Computed values

Formula; Space group; Case; Method; Chromium Bader net charge at a total defect charge of +2 [e]; Chromium Bader net charge at a total defect charge of +1 [e]
γ-InSe; R3m, No. 160; Cr in an interstitial position; r2SCAN+rVV10; 1.17; 0.96